formula & case & theory & local spin population from Voronoi analysis [electrons] \\
\hline
4H-SiC & vanadium substituting for Si, 4H polytype, charge 0, spin 1/2, on the quasi-cubic site of Si, about Cs symmetry, nucleus: Si with 4 C at 1.88 to 1.90 Å, 3.13 Å from the atom with the most spin & r2SCAN on HSE06 geometries & -0.001 \\